{"compound": "tetragonal ordered Mg0.75Cd0.25Te", "space_group": "P-4m2", "system": "neutral Cd-site vacancy, Cd-rich chemical potentials", "method": "r²SCAN+rVV10", "formation energy [eV]": 3.28}
{"compound": "zircon-type DyAsO4", "system": "neutral O-site vacancy, O-rich chemical potentials", "method": "r2SCAN", "formation energy [eV]": 3.10}
{"compound": "monoclinic Li2SnSe3", "space_group": "Cc", "system": "neutral Se-site vacancy, Se-rich chemical potentials", "method": "r²SCAN+rVV10", "formation energy [eV]": 1.35}
{"compound": "rhombohedral La2Hg3O6", "space_group": "R-3c", "system": "neutral O-site vacancy, O-rich chemical potentials", "method": "r2SCAN", "formation energy [eV]": 2.36}
{"compound": "Zr3Ni3Sb4", "space_group": "I-43d", "system": "neutral Ni vacancy, Ni-rich", "method": "r2SCAN", "formation energy [eV]": 1.19}
{"compound": "tetragonal HgBeS2", "space_group": "I-42d", "system": "neutral S-site vacancy, S-rich chemical potentials", "method": "r2SCAN", "formation energy [eV]": 1.93}
{"compound": "monoclinic CuPt2S4", "space_group": "P2/m", "system": "neutral S-site vacancy, S-rich chemical potentials", "method": "HSE06", "formation energy [eV]": 1.64}
{"compound": "Hf3Ag4Ga4", "space_group": "Immm", "system": "neutral Hf vacancy, Hf-rich", "method": "r2SCAN", "formation energy [eV]": 2.48}
{"compound": "double perovskite Ba2CoMoO6", "system": "neutral O-site vacancy, O-rich chemical potentials", "method": "r2SCAN", "formation energy [eV]": 4.22}
{"compound": "monoclinic Y2FeCrO6", "space_group": "P21/c", "system": "neutral O-site vacancy, O-rich chemical potentials", "method": "r2SCAN", "formation energy [eV]": 5.29}
{"compound": "orthorhombic CuPdS2", "space_group": "Pmna", "system": "neutral Pd-site vacancy, Pd-rich chemical potentials", "method": "r²SCAN+rVV10", "formation energy [eV]": 2.12}
{"compound": "monoclinic Y5HfN6", "space_group": "C2/m", "system": "neutral N-site vacancy, N-rich chemical potentials", "method": "r2SCAN", "formation energy [eV]": 4.36}
{"compound": "MgMo2O4", "space_group": "Fd-3m", "system": "neutral Mo vacancy, Mo-rich", "method": "r²SCAN+U", "formation energy [eV]": 2.74}
{"compound": "monoclinic ZrMoO4", "space_group": "P2/c", "system": "neutral O-site vacancy, O-rich chemical potentials", "method": "r2SCAN", "formation energy [eV]": 5.61}
{"compound": "orthorhombic CoNi2", "space_group": "Immm", "system": "neutral Ni-site vacancy, Ni-rich chemical potentials", "method": "r2SCAN", "formation energy [eV]": 1.67}
{"compound": "triclinic Li3Sb17S27", "space_group": "P1", "system": "neutral S-site vacancy, S-rich chemical potentials", "method": "r²SCAN+rVV10", "formation energy [eV]": 1.17}